DFT results

Formula, Symmetry, System, Method, Remark, CBM depth below vacuum [eV]
Fr2ThI6, P-3m1, "(0001)-oriented surface, 13.7 Å film", DFT-r2SCAN, -, 2.61
Ga2GeTe, I-42d, "(110)-oriented surface, 4.2 Å film", DFT-HSE06, -, 3.70
K2MnCl4Br2, I4/mmm, "(101) surface, 5.7 Å film", HISS, -, 5.82
CsYSnCl6, P312, "(11-20)-oriented surface, 3.6 Å film", MGGAC, -, 3.22
Na4InBr5, I4/m, "(100) surface, 14.4 Å film", DFT-HSE06, -, 1.72
Pb3Sn2S2Te3, Cm, "(010)-oriented surface, 8.7 Å film", DFT-PBEsol, -, 3.79
BaCdBiF, -, "(100)-oriented film, about 9 Å thick (on the ordered crystal's own axes), with As for the outermost Bi", DFT-r2SCAN, -, 1.88
LuBiO4, C2/c, "(010) surface, 10.9 Å film", HSEsol+SOC, -, 5.82
KZn4P3, R-3m, "(11-20) surface, 8.0 Å film", r2SCAN+rVV10, -, 3.06
SbSeCl, -, 2D slab, DFT (LDA), -, 5.06
CdPSe2S, -, 2D slab, DFT-PBEsol, -, 4.14
Sn3GeS4Se4, -, "neutral Va_Se center (site 1 of 4) in a sheet, 36-atom cell", DFT-HSE06, -, 4.92
MgZnSi2O6, C2/c, "(110)-oriented surface, 12.9 Å film", DFT-PBEsol, -, 3.65
Ag2HfCl6, P-31m, "sheet, 2 layers", HSE06+D3, -, 3.83
ZrGe2O6, -, "(10-11)-oriented film, about 12 Å thick (on the ordered crystal's own axes)", DFT-HSE06, -, 3.30
Cd3S2Te, Imm2, "(010)-oriented surface, 12.8 Å film", r2SCAN+D3(BJ)-ATM+SOC, -, 4.14
ordered Ge0.25Si0.75, I-42d, "(110)-oriented surface, 15.5 Å film, hydrogen-capped", HSEsol+SOC, -, 3.49
Cs2HfCl4Br2, C2/m, "(100)-oriented surface, 12.7 Å film", DFT-HSE06, -, 1.89
InAlSe3, R3m, "2D slab, 1 layer", LDA+SOC, doubtful, 5.58
LiCaGaN2, P2_1/c, "(010)-oriented surface, 10.3 Å film", DFT-r2SCAN, -, 1.88
RbK2NbO4, I-42m, "(100)-oriented surface, 8.9 Å film", DFT-HSE06, -, 2.33
USb2O6, C2/m, "2D slab, 2 layers", DFT (LDA), -, 4.52
TiGeO4, -, "(100) film, about 9 Å thick (on the ordered crystal's own axes), with Hf for the outermost Ti", DFT-PBEsol, -, 3.86
CsRbLa2O4, P-6m2, "(11-20) surface, 5.6 Å film", DFT-PBEsol, -, 1.03
CuAlSSe, Cc, "(010) surface, 11.5 Å film", HISS, -, 3.40
Na2Tl3Br5, -, "(100)-oriented film, about 13 Å thick (on the ordered crystal's own axes), with Ag for the outermost Tl", DFT-PBEsol, -, 3.94
Cs2K2CdP2, R-3m, "(11-20)-oriented surface, 14.4 Å film", DFT (LDA), -, 2.47
MgCdHg3S5, R3m, "(11-20)-oriented surface, 8.3 Å film", PBEsol+D3, -, 4.16
CaMgGe, Pnma, "(100) surface, 18.5 Å film", DFT-HSE06, -, 1.80
YLuO3, R3c, "(11-20)-oriented surface, 5.7 Å film", HSEsol, -, 1.69
Ca2CrN3, P-1, "(100)-oriented surface, 9.4 Å film", DFT-PBEsol, -, 2.04
wolframite-type GaNbO4, -, "(001)-oriented surface, 9.9 Å film", r2SCAN+D3(BJ)-ATM, -, 4.17